DFT results

Within r²SCAN, Al2O3 (space group Cmc21) (+2% biaxial strain in the (001) plane) is found to have a calculated smallest direct gap of 4.807 eV. When unstrained Al2O3 (α, R-3c) is measured, the band gap is 8.8 eV (direct).

tetragonal rutile O2V ((110) plane strained biaxially by +1.5%) was studied in HSE06 (remark: doubtful: the result may have an error that comes from the set-up or the analysis; without LO-TO splitting), where its top optical phonon equals 774 cm-1. When unstrained O2V (low-temperature phase, P21/c) is measured, the highest zone-centre phonon is 710 cm⁻¹ (infrared-active, E perpendicular to a_m, infrared spectroscopy).

SrGe2I6 (space group C2/m) was studied in r2SCAN+rVV10, where its lattice constant a equals 18.59 Å, its lattice constant b equals 4.375 Å, its lattice constant c equals 8.815 Å, its density equals 4.699 g/cm³, its mean distance to the nearest neighbour equals 3.028 Å and its β of the conventional cell equals 101.4 °.

InAl2P2As (space group Imm2) was studied in GGA-PBEsol, where its calculated smallest direct gap equals 1.135 eV.

Within GGA-PBEsol, CdPb2SSeTe (space group Cm) is found to have a shear modulus (Hill average) of 21.80 GPa, a Young's modulus (Hill average) of 57.98 GPa, a highest zone-centre vibration of the computed cell of 203.3 cm⁻¹, an energy of mixing from Pb2CdSe2Te and Pb2CdS2Te in the P3m1 structure of 3.473 meV/atom, a Poisson's ratio (Hill average) of 0.330 and a longitudinal speed of sound in a polycrystal of 3.303 km/s.

NiCo2In3 (space group P4/mmm) was studied in HSE06, where its calculated band gap equals 0.00 eV.

CuHg5 (space group P4/mmm) was studied in TM, where its calculated band gap equals 0.00 eV.

Within HSE06+D3(BJ), TiSnPtS6 (space group R3) (+2.4% biaxial strain in the (0001) plane) is found to have a calculated band gap of 0.83 eV.